Simulation summary

Task: estimate the r²SCANh result for HfTi8Si15O48 in P1.
Answer: density 3.43 g/cm³ and energy above competing phases 53 meV/atom

Task: estimate the r²SCAN result for Sc6WO12 in R-3.
Answer: density 4.98 g/cm³, energy above competing phases -10 meV/atom and cohesive energy 7.03 eV/atom

Q: What does r²SCAN+U give for CsCe12O24 in P2/m?
A: The density is 6.43 g/cm³, the energy above competing phases is 25 meV/atom and the states at Fermi level is 0.30 per eV per atom.

Q: What does LDA give for LiSi2N3 in Cmc21?
A: The density is 3.07 g/cm³.

Task: estimate the r²SCAN+rVV10 result for Na2Li4Ti3Cl18 in R-3.
Answer: density 2.38 g/cm³ and cohesive energy 3.74 eV/atom

Q: What does r²SCAN give for Tm3AlO6 in P21/c?
A: The density is 9.08 g/cm³ and the energy above competing phases is 98 meV/atom.

Task: estimate the r²SCAN+rVV10 result for La4Te3 in I-43d.
Answer: density 7.06 g/cm³, energy above competing phases 31 meV/atom, cohesive energy 5.04 eV/atom and states at Fermi level 0.33 per eV per atom

Q: What does r²SCAN give for BaCaCdGa2GeO8 in Pc?
A: The density is 5.13 g/cm³, the energy above competing phases is 39 meV/atom and the cohesive energy is 4.93 eV/atom.

Q: What does r²SCAN+rVV10 give for SrCa3Se4 in R-3m?
A: The density is 4.04 g/cm³, the energy above competing phases is 9 meV/atom and the cohesive energy is 4.76 eV/atom.

Task: estimate the r²SCAN+rVV10 result for Bi3Mg2Br4 in P3.
Answer: density 5.82 g/cm³, energy above competing phases 35 meV/atom and cohesive energy 3.02 eV/atom

Q: What does r²SCAN+rVV10 give for KCu9 in P-31m?
A: The density is 6.35 g/cm³, the energy above competing phases is 155 meV/atom, the cohesive energy is 3.66 eV/atom and the states at Fermi level is 0.34 per eV per atom.

Task: estimate the revTPSS result for Ti4Ru7As6 in Im-3m.
Answer: density 8.98 g/cm³ and states at Fermi level 0.65 per eV per atom

Task: estimate the r²SCAN+rVV10 result for NaTh2Ga2Ge2N2 in R-3m.
Answer: density 7.23 g/cm³, energy above competing phases 10 meV/atom, cohesive energy 5.14 eV/atom and states at Fermi level 0.35 per eV per atom

Task: estimate the r²SCAN+rVV10 result for Tl2Zr4Te5 in P3m1 (without spin polarization).
Answer: density 8.04 g/cm³, cohesive energy 4.59 eV/atom and states at Fermi level 0.448 per eV per atom

Task: estimate the r²SCAN result for TiW3C4 in R3m.
Answer: density 12.99 g/cm³, energy above competing phases 33 meV/atom, cohesive energy 7.74 eV/atom and states at Fermi level 0.11 per eV per atom

Q: What does r²SCAN+rVV10 give for GaTi2VO8 in Pc?
A: The density is 4.81 g/cm³, the energy above competing phases is 13 meV/atom and the cohesive energy is 6.25 eV/atom.

Q: What does r²SCAN+rVV10 give for Li2BeSiO4 in I-42m?
A: The density is 2.80 g/cm³ and the cohesive energy is 5.70 eV/atom.
Measurements on Li2BeSiO4 (liberite, Pc) find a density of 2.688 g/cm³.

Task: estimate the r²SCAN result for Hf3Cu4Sn4 in P-43m.
Answer: density 9.20 g/cm³, energy above competing phases 16 meV/atom, cohesive energy 4.57 eV/atom and states at Fermi level 0.06 per eV per atom

Task: estimate the r²SCAN result for Ta2O5 in I41/amd.
Answer: density 7.59 g/cm³, energy above competing phases -109 meV/atom and cohesive energy 7.35 eV/atom
Experimentally, Ta2O5 (phase not stated) has a density of 7.8 g/cm³ and a cohesive energy of 7.16 eV per atom (atomization enthalpy at 298 K, from measured heats, thermochemical cycle).

Task: estimate the GGA-PBEsol result for TiMoC2 in R-3m.
Answer: density 7.03 g/cm³, energy above competing phases 51 meV/atom and states at Fermi level 0.30 per eV per atom

Task: estimate the r²SCAN+rVV10 result for Gd3Si6N11 in P4bm.
Answer: density 5.53 g/cm³, energy above competing phases -44 meV/atom and cohesive energy 6.30 eV/atom

Task: estimate the r²SCANh result for Ag15AuB16O32 in P1.
Answer: density 4.48 g/cm³

Q: What does r²SCAN+rVV10 give for Rb2ThO3 in Immm?
A: The density is 6.36 g/cm³, the energy above competing phases is 180 meV/atom and the cohesive energy is 5.35 eV/atom.
In experiments on Rb2ThO3 (rhombohedral), the density is 6.2 g/cm³ (experimental density).

Q: What does r²SCAN+rVV10 give for NaBiSe2 in R-3m?
A: The density is 6.16 g/cm³, the energy above competing phases is -77 meV/atom and the cohesive energy is 3.12 eV/atom.
Experimentally, NaBiSe2 (NaCl type, disordered cations, Fm-3m) has a density of 6.4 g/cm³ (powder, pycnometer).

Q: What does r²SCAN give for ScZr3N in Pm-3m?
A: The density is 5.80 g/cm³, the energy above competing phases is 105 meV/atom, the cohesive energy is 5.95 eV/atom and the states at Fermi level is 0.89 per eV per atom.

Q: What does r²SCAN give for AgAl9P4Se8 in C2?
A: The density is 3.60 g/cm³, the energy above competing phases is 12 meV/atom and the cohesive energy is 3.99 eV/atom.

Task: estimate the r²SCAN result for Pd2B in Pa-3.
Answer: density 10.09 g/cm³, energy above competing phases 31 meV/atom, cohesive energy 5.04 eV/atom and states at Fermi level 0.27 per eV per atom
Experimentally, Pd2B (anti-CaCl2 type, Pnnm) has a density of 9.93 g/cm³ (calculated from lattice constants, X-ray).

Task: estimate the rev-vdW-DF2 result for TiNb2WO10 in P21/m.
Answer: density 5.00 g/cm³ and energy above competing phases 44 meV/atom

Task: estimate the r²SCAN result for Pt5SnSb in P4/mmm.
Answer: density 16.40 g/cm³, energy above competing phases 29 meV/atom, cohesive energy 5.23 eV/atom and states at Fermi level 0.42 per eV per atom

Q: What does r²SCAN give for GaZrSe in P4/nmm?
A: The density is 6.85 g/cm³, the energy above competing phases is 33 meV/atom, the cohesive energy is 4.77 eV/atom and the states at Fermi level is 0.49 per eV per atom.

Task: estimate the r²SCAN+rVV10 result for LiMg2GaTe4 in I-42m.
Answer: density 4.18 g/cm³, energy above competing phases 10 meV/atom and cohesive energy 3.15 eV/atom

Task: estimate the r²SCAN result for YScMg6 in Fm-3m.
Answer: density 2.40 g/cm³, cohesive energy 2.34 eV/atom and states at Fermi level 0.862 per eV per atom